First-principles data

1. MgHfO3 (P4mm): rSCAN effective mass of electrons 0.42 m₀
2. LiSr2AuO4 (P4/mmm): DFT (r2SCAN) effective mass of electrons 1.09 m₀
3. triclinic C3H6Cl6Si3 (P-1): HSE06+D3(BJ) (remark: doubtful) effective mass of electrons 2.65 m₀
4. orthorhombic Sr2Ca2SiGe (Imma), biaxial ε_∥ = +1.5%, (001) plane: DFT-PBEsol effective mass of electrons 0.31 m₀
5. delafossite AgInO2: hybrid DFT (HSE06) effective mass of electrons 0.32 m₀
6. trigonal AlAsSiS (P3m1): PBEsol+D3(BJ) effective mass of electrons 0.42 m₀
7. cubic sodium radium rhenium oxide (NaRa2ReO6) (Fm-3m): DFT-PBEsol effective mass of electrons 0.90 m₀
8. monoclinic CaSc2SiO6 (Cc): DFT (r2SCAN) effective mass of electrons 2.93 m₀